Calculated properties

rVV10 predicts that GaAsP2Te6 (space group No. 146) (remark: doubtful) has a mean distance from the Te site to its first shell of neighbours of 2.548 Å.

DFT (PBE) gives Ti8NiCu3 (space group No. 123) a lattice constant a of 2.948 Å and a lattice constant c of 21.10 Å.

LAK gives Sc2O3 (space group No. 12) (-3.6% uniaxial strain along [001]) a calculated band gap of 4.5 eV. In the lab, unstrained Sc2O3 (Ia-3) shows a band gap of 6.0 eV (approximate).

rev-vdW-DF2 predicts that LiNbO2 (space group P3m1) has a density of states within about 0.4 eV of the Fermi level of 0.266 states/eV per atom.

DFT (PBEsol) gives Ti3O5 (space group No. 12) (+1% biaxial strain in the (100) plane) a density of states within about 0.4 eV of the Fermi level of 0.383 states/eV per atom, an energy relative to the unstrained cell of 2.207 meV/atom and a mean in-plane stress, positive in tension of 3.627 GPa.

DFT (PBEsol) predicts that ordered Cd0.5Hg0.5Te (space group No. 160) (+4.5% uniaxial strain along [0001]) has an energy relative to the unstrained cell of 11.17 meV/atom and a uniaxial stress, positive in tension of 2.423 GPa.

HSE06@PBE predicts that Zr3Si3N8 (space group No. 174) (+1.6% biaxial strain in the (0001) plane) has a calculated smallest direct gap of 3.319 eV.

hybrid DFT (HSE06) predicts that a freestanding sheet of BiSbSe3 (+1% biaxial strain in its plane) (remark: doubtful) has an electron affinity of 4.9 eV.